Computed values

compound; case; theory; wavenumber ν̃ of the lower of two localised N modes across the path in a static lattice [cm-1]; wavenumber ν̃ of the higher of two localised N modes across the path in a static lattice [cm-1]
transition-state structure for N diffusing into Ti5Si3(0001) (Si/Ti termination); θ_N = 2.1 atoms/nm², between the lowest surface minimum and the lowest subsurface minimum at depth ≤ 2.15 Å; rev-vdW-DF2; 371; 693